Calculated properties

| Compound | Space group | System | Theory | Remark | Result |
|---|---|---|---|---|---|
| ZnFeF4 | Cmmm | (110) surface, ending in F over Fe, from the bulk band edges | HSE06 hybrid DFT | - | conduction band minimum below the vacuum level 3.40 eV |
| CuAlP₂Se₆ | R3 | self-trapped electron polaron | r2SCAN+rVV10 | no self-trapped carrier was found | trapping energy 0.00 eV |
| K₃P₆N₁₁ | P4₁32 | - | r2SCAN with HSE06 band edges | - | p-type Fermi-level pinning energy relative to the valence band maximum 1.35 eV; E_C − E_F at the n-type dopability limit 1.64 eV |
| magnesium gallate | P4₁22 | Mg_Ga, site 4b at 0.5 0.24 0 | r2SCAN with HSE06 band edges | - | ZPL of the conduction-band-to-defect transition (initial charge state 0) 3.32 eV; Franck–Condon relaxation energy on electron trapping by the 0 charge state 1.14 eV; avg. phonon energy (e⁻ capture at q = 0) 60 meV; lower limit of the Huang-Rhys parameter for electron capture at q = 0 19.1; classical ΔE_b for nonradiative electron capture at charge 0 1.04 eV; emission peak energy for radiative electron capture in charge state 0 2.18 eV |
| Ba₂Bi₃(011) slab | Immm | top layer Bi, then Ba | r2SCAN+rVV10 | - | scalar surface stress ½ Tr f (positive if tensile) 0.7 N/m |
| Ba₃SrRu₂O₉(010) slab | C2/c | top layer 2 Ba (out of Ba₂Ru₂), then 2 O, 2 O, 2 Ru (out of Ba₂Ru₂) and 4 O | r2SCAN meta-GGA | - | occupied surface-state energy relative to the VBM 0.12 eV; scalar surface stress ½ Tr f (positive if tensile) 1.0 N/m |
| Ag₂FeGeSe₄(110) slab | Pmn2₁ | top layer Fe, then Se, from the bulk band edges | r2SCAN meta-GGA | - | VBM depth below vacuum 5.23 eV |
| LiGaSiO4 | Pna21 | (010) surface, ending in Li (out of LiGa) over O, SiO2, O, Ga (out of LiGa) and LiGa | r2SCAN meta-GGA | - | occupied surface-state energy relative to the VBM 1.14 eV; energy of the lowest unoccupied surface state below the CBM 0.14 eV; scalar surface stress ½ Tr f (positive if tensile) -0.1 N/m |
| PdPtZn(001) slab | Pm | top layer PdPt, then Zn and Pd | r2SCAN meta-GGA | - | work function Φ 5.37 eV |
| Sc₅Te₃(0001) slab | P6₃/mcm | top layer Sc₃Te₃, then 2 Sc | r2SCAN meta-GGA | - | work function Φ 3.39 eV |
| SrZnAsF(102) slab | P4/nmm | top layer ZnF, then As, from the bulk band edges | HSE06 hybrid DFT | - | conduction band minimum below the vacuum level 2.41 eV |
| Na2SiO2(OH)2·4H2O | P-1 | self-trapped hole | r2SCAN+rVV10 | - | trapping energy 1.41 eV; level position above the VBM 4.00 eV; distortion energy E_dist 2.55 eV |